Computed values

r2SCAN predicts that an O atom (bonded to 1 In, 1 Ga and 2 Zn at 1.88 to 2.14 Å) in a-InGaZnO4 (undefected host, quenched structure no. 6) (remark: such values missed their lab check; a learned potential made the glass) has a nuclear quadrupole coupling constant C_Q of ¹⁷O of 2.22 MHz and a ηQ of 0.85.